DFT (r2SCAN) run on LiCrSe2 [P-3m1] finished: theoretical direct band gap = 1.46 eV
DFT (PBE) run on Gd4Cu2S7 [C2/m] finished: theoretical direct band gap = 0.56 eV
HSEsol run on Na2ZnSiTe4 [I-42m] finished: theoretical direct band gap = 1.15 eV, ρ_calc = 4.91 g cm⁻³
DFT (r2SCAN) run on Cd3Fe(SO4)4 [Pm] finished: theoretical direct band gap = 1.32 eV
DFT (PBE) run on RbAsF6 [R-3] finished: theoretical direct band gap = 5.49 eV
hybrid DFT (HSE06) run on chalcopyrite-ordered Ga2SbAs finished: theoretical direct band gap = 1.07 eV [observed: GaAs0.5Sb0.5 (alloy, F-43m): band gap = 0.81 eV]
DFT (PBE) run on CeZrTaO6 [Cm] finished: theoretical direct band gap = 0.25 eV
hybrid DFT (HSE06) run on Sr3Sc2O5I2 [I4/mmm] finished: theoretical direct band gap = 5.32 eV
hybrid DFT (HSE06) run on Mg2ScCl7 [C2/m] finished: theoretical direct band gap = 4.96 eV
DFT (PBE) run on MnOF [Pnma] finished: theoretical direct band gap = 0.72 eV
DFT (r2SCAN) run on AgCrZrS4 [Imma] finished: theoretical direct band gap = 0.88 eV
hybrid DFT (HSE06) run on half-Heusler LiMgSb finished: theoretical direct band gap = 2.46 eV
hybrid DFT (HSE06) run on β-ThCl4 finished: theoretical direct band gap = 5.42 eV
DFT (r2SCAN) run on Ce2O2S [P-3m1] finished: theoretical direct band gap = 0.49 eV
hybrid DFT (HSE06) run on Na2Hg2O3 [Imm2] finished: theoretical direct band gap = 3.15 eV
hybrid DFT (HSE06) run on hexagonal CsNiF3 finished: theoretical direct band gap = 6.16 eV
hybrid DFT (HSE06) run on Cs2AgBiI6 [I4/m] finished: theoretical direct band gap = 2.61 eV
hybrid DFT (HSE06) run on SiH3Br [Cmc21] finished: theoretical direct band gap = 6.07 eV
DFT (r2SCAN) run on Ti2VRu2PdSb3 [Imm2], spin-unpolarized finished: theoretical direct band gap = 0.89 eV
hybrid DFT (HSE06) run on orthorhombic SrCeO3 finished: theoretical direct band gap = 4.22 eV
DFT (r2SCAN) run on LaBe2H7 [R-3m] finished: theoretical direct band gap = 3.04 eV
hybrid DFT (HSE06) run on AgScSe2 [R3m] finished: theoretical direct band gap = 2.43 eV
hybrid DFT (HSE06) run on MnCN2 [P63/mmc] finished: theoretical direct band gap = 3.95 eV, ρ_calc = 3.39 g cm⁻³
hybrid DFT (HSE06) run on SrPbO2 [R-3m] finished: theoretical direct band gap = 2.57 eV, ρ_calc = 7.78 g cm⁻³, energy above the convex hull of competing phases = 129 meV atom⁻¹